DFT results

compound  system  method  remark  mean ICOHP of the intact back bonds to N before the modification (surface Ta bonded to 2 H of the added atoms) [eV]  mean ICOHP of the intact back bonds to N after the modification (surface Ta bonded to 2 H of the added atoms) [eV]
H-covered cubic TaN(100) at a coverage of 10.4 H atoms/nm², starting from the clean surface  0.77 nm² cell  r2SCAN+rVV10  a rebuilt layer, which a real surface needn't reach; from a provisional projection; the slab may be too thin; the starting surface has a lower form  -4.12  -3.81